Computed values

Calculations on neutral interstitial Te (Te_i) in PtS2SnTe2 (#6) (supercell size: 24 atoms, reference: pure elements) with mBEEF (remark: doubtful: it includes the strain energy of another functional's geometry) yield a formation energy of 2.34 eV. With r²SCAN, we obtain for a neutral Ag vacancy (next to 12 Ag) in CrAg7 (Fm-3m) (32-atom cell, Cr-rich) a formation energy of 0.98 eV. Calculations on neutral interstitial O (O_i) in cobalt palladium arsenide CoPdAs6 (#12) (supercell size: 32 atoms, reference: pure elements) with r²SCAN yield a formation energy of -0.98 eV. Calculations on a neutral Si vacancy (V_Si) in Ge2Ni4Si2Ti3 (#12) (supercell size: 33 atoms, reference: pure elements) with HSE (remark: doubtful: it includes the strain energy of another functional's geometry) yield a formation energy of 3.27 eV.